DFT results

wurtzite BP (P6$_3$mc, hexagonal)
functional: a search for surface states (r2SCAN)
calculated extent of unoccupied surface states into the band gap: 0.73 eV
calculated extension of filled surface states into the gap from the valence band edge: 0.00 eV
calculated part of the energy gap E$_g$ taken up by surface states: 0.73 eV